* rhombohedral ZnMn2Ti3(PO4)6 (R3): DFT-HSE06 largest atomic moment 4.37 μB, magnetisation 0.26 T, lead of parallel spins over the best other order 0.0 meV per magnetic atom
* Ag3AsS4 (I-42m): DFT-HSE06 net moment 0.0 μB/atom
* orthorhombic Sc2OSe2 (Pnma): DFT-r2SCAN bulk modulus 80 GPa
* half-Heusler ScPtSb: r2SCAN+rVV10 shear modulus 62 GPa, Young's modulus 159 GPa